Al2NiCo (space group P4/mmm, tetragonal) was studied in DFT (r2SCAN), where its density of states within about 0.4 eV of the Fermi level equals 0.516 states/eV per atom.
Pt2CuAl (space group P4/mmm) was studied in DFT (PBE), where its density of states within about 0.4 eV of the Fermi level equals 0.224 states/eV per atom.
The neutral Ga_Lu defect in GaFeLuO4 (space group R3m, rhombohedral) (supercell of 28 atoms) was studied in DFT (PBEsol), where its density of states within about 0.4 eV of the Fermi level equals 0.399 states/eV per atom, its spin polarisation near the Fermi level equals -93.84 %, its net spin moment of the cell equals 16.32 μB and its largest spin moment on one atom equals 3.632 μB.
Within r2SCAN+D4, Se (space group Pm-3m) is found to have a density of states within about 0.4 eV of the Fermi level of 0.477 states/eV per atom.
The neutral W_i defect in CoWSi4 (space group P4/mmm, tetragonal) (supercell of 24 atoms) was studied in DFT (PBE), where its density of states within about 0.4 eV of the Fermi level equals 0.375 states/eV per atom.
AgO (space group P4_2/mmc, tetragonal) (biaxially strained by -0.8% in the (001) plane) was studied in DFT (PBE) (remark: doubtful: the average over energy may be far from the value at the Fermi level itself, and can even change the other way), where its density of states within about 0.4 eV of the Fermi level equals 0.527 states/eV per atom.
Al6Cu3IrRu4 (space group Amm2, orthorhombic) was studied in optB88-vdW, where its density of states within about 0.4 eV of the Fermi level equals 0.489 states/eV per atom.
Within DFT (r2SCAN), ZrHfN2 (space group R-3m, rhombohedral) is found to have a density of states within about 0.4 eV of the Fermi level of 0.306 states/eV per atom.
The neutral Hf_Ta defect (site 1 of 3) in Ta3ZrHf2N6 (space group P3m1, trigonal) (supercell of 48 atoms) was studied in DFT (r2SCAN), where its density of states within about 0.4 eV of the Fermi level equals 0.285 states/eV per atom.
Within DFT (PBE), Zr2Hf4C3N3 (space group Cm, monoclinic) is found to have a density of states within about 0.4 eV of the Fermi level of 0.234 states/eV per atom.
Within DFT (r2SCAN), the neutral V_Sr defect in Cu4SrAs2 (space group R-3m, rhombohedral) (supercell of 28 atoms) is found to have a density of states within about 0.4 eV of the Fermi level of 0.218 states/eV per atom.
Within DFT (r2SCAN), the In_Sn defect (site 1 of 2) in Sn8AuPd (space group C2, monoclinic) (substituted fraction x = 1/24) is found to have a density of states within about 0.4 eV of the Fermi level of 0.369 states/eV per atom.
Within PBE+D3(BJ), Li2AuCd (space group Fm-3m) is found to have a density of states within about 0.4 eV of the Fermi level of 0.274 states/eV per atom.
Within vdW-DF, TaYBe2Si2 (space group P-3m1, trigonal) is found to have a density of states within about 0.4 eV of the Fermi level of 0.218 states/eV per atom.
Within DFT-LDA, Nb2TaC3 (space group P2/m, monoclinic) is found to have a density of states within about 0.4 eV of the Fermi level of 0.352 states/eV per atom.
Within WC, the neutral V_S defect in Hf2S (space group P6_3/mmc, hexagonal) (supercell of 24 atoms) is found to have a density of states within about 0.4 eV of the Fermi level of 0.484 states/eV per atom.